Q: What does r2SCAN+rVV10 give for orthorhombic Mg2Cr2S5 (Pmm2, No. 25)?
A: The computed Eg is 0.59 eV.

Task: estimate the r2SCAN meta-GGA result for rhombohedral La3YO6 (R-3, No. 148).
Answer: computed Eg 4.30 eV

Q: What does r2SCAN+rVV10 give for monoclinic VPS3 (vanadium phosphorus trisulfide) (C2/m, No. 12)?
A: The computed Eg is 1.58 eV.

Q: What does r2SCAN+rVV10 give for rhombohedral C5N4 (R3c, No. 161)?
A: The computed Eg is 6.16 eV.

Q: What does HSE06 hybrid DFT give for monoclinic Fe2GeO5 (C2/c, No. 15)?
A: The computed Eg is 3.53 eV.

Task: estimate the r2SCAN meta-GGA result for Co4Rh4IrBe3 (P4/mmm).
Answer: computed Eg 0.00 eV

Task: estimate the HSE06 with spin-orbit coupling result for tetragonal BaTh2P2Se2 (I-4, No. 82).
Answer: computed Eg 1.27 eV

Q: What does HSE06 hybrid DFT give for monoclinic Be3CrMo2N6 (Cm, No. 8)?
A: The computed Eg is 1.17 eV.

Q: What does r2SCAN meta-GGA give for MnCr2VTe4 (P-1)?
A: The computed Eg is 0.09 eV.

Q: What does r2SCAN meta-GGA give for SrGa2Sn3 (P6522)?
A: The computed Eg is 0.59 eV.

Task: estimate the r2SCAN+U result for orthorhombic CoSc2ZrO6 (Ibca, No. 73).
Answer: computed Eg 3.73 eV

Q: What does r2SCAN+rVV10 give for triclinic YZrAsS5 (P1, No. 1) (no spin)?
A: The computed Eg is 1.57 eV.